Calculations on NaRaSc(BO3)2 in R-3 with r²SCAN yield a mean net atomic charge of Na from Bader analysis of 0.89 e, a mean net atomic charge of Ra from Bader analysis of 1.67 e, a mean net atomic charge of Sc from Bader analysis of 2.16 e, a mean net atomic charge of B from Bader analysis of 2.40 e and a mean net atomic charge of O from Bader analysis of -1.59 e.
With r2SCAN+rVV10, we obtain for Ba6S5 in C2/m a mean net atomic charge of Ba from Bader analysis of 1.33 e and a mean net atomic charge of S from Bader analysis of -1.51 e.
Calculations on Y5Si4 in P21/c with r²SCAN yield a mean net atomic charge of Y from Bader analysis of 1.56 e and a mean net atomic charge of Si from Bader analysis of -1.95 e.
With r²SCAN, we obtain for Zr3Ru3Ge2Si in P-62m a mean net atomic charge of Zr from Bader analysis of 1.64 e, a mean net atomic charge of Ru from Bader analysis of -0.90 e, a mean net atomic charge of Ge from Bader analysis of -1.18 e and a mean net atomic charge of Si from Bader analysis of 0.12 e.
Calculations on YCu2Zn2 in I4/mmm with r²SCAN yield a mean net atomic charge of Y from Bader analysis of 1.74 e, a mean net atomic charge of Cu from Bader analysis of -0.75 e and a mean net atomic charge of Zn from Bader analysis of -0.12 e.
With r²SCAN, we obtain for potassium lanthanum tetrafluoride in Pnma a mean net atomic charge of K from Bader analysis of 0.89 e, a mean net atomic charge of La from Bader analysis of 2.37 e and a mean net atomic charge of F from Bader analysis of -0.82 e.
Calculations on GeH2At2 in C2/m with r2SCAN+rVV10 yield a mean net atomic charge of Ge from Bader analysis of 0.59 e, a mean net atomic charge of H from Bader analysis of -0.01 e and a mean net atomic charge of At from Bader analysis of -0.28 e.
With r2SCAN+U, we obtain for La4V5Si4O22 in P-1 a mean net atomic charge of La from Bader analysis of 2.23 e, a mean net atomic charge of V from Bader analysis of 2.02 e, a mean net atomic charge of Si from Bader analysis of 3.33 e and a mean net atomic charge of O from Bader analysis of -1.47 e.
With r²SCAN, we obtain for Zr4N3S in P63/mmc a mean net atomic charge of Zr from Bader analysis of 1.85 e, a mean net atomic charge of N from Bader analysis of -1.98 e and a mean net atomic charge of S from Bader analysis of -1.47 e.
Calculations on AgCoF5 in C2/m with r2SCAN+U yield a mean net atomic charge of Ag from Bader analysis of 1.33 e, a mean net atomic charge of Co from Bader analysis of 2.02 e and a mean net atomic charge of F from Bader analysis of -0.67 e.
Calculations on CaLaSn in P4/nmm with r²SCAN yield a mean net atomic charge of Ca from Bader analysis of 1.20 e, a mean net atomic charge of La from Bader analysis of 1.17 e and a mean net atomic charge of Sn from Bader analysis of -2.37 e.
Calculations on RbBiMnI6 in P312 with r2SCAN+U+rVV10 yield a mean net atomic charge of Rb from Bader analysis of 0.83 e, a mean net atomic charge of Bi from Bader analysis of 1.22 e, a mean net atomic charge of Mn from Bader analysis of 1.23 e and a mean net atomic charge of I from Bader analysis of -0.55 e.
Calculations on LiCa2SiN3 in P21/c with r²SCAN yield a mean net atomic charge of Li from Bader analysis of 0.87 e, a mean net atomic charge of Ca from Bader analysis of 1.45 e, a mean net atomic charge of Si from Bader analysis of 3.07 e and a mean net atomic charge of N from Bader analysis of -2.28 e.
Calculations on NaCu5O2(SeO3)2Cl3 in Pnma with r2SCAN+U yield a mean net atomic charge of Na from Bader analysis of 0.90 e, a mean net atomic charge of Cu from Bader analysis of 1.21 e, a mean net atomic charge of Se from Bader analysis of 2.09 e, a mean net atomic charge of Cl from Bader analysis of -0.71 e and a mean net atomic charge of O from Bader analysis of -1.12 e.
With r²SCAN, we obtain for ScZr2 in Cmcm a mean net atomic charge of Sc from Bader analysis of 1.13 e and a mean net atomic charge of Zr from Bader analysis of -0.57 e.
With r²SCAN, we obtain for SrNi2Ir in R3m a mean net atomic charge of Sr from Bader analysis of 1.39 e, a mean net atomic charge of Ni from Bader analysis of -0.19 e and a mean net atomic charge of Ir from Bader analysis of -1.01 e.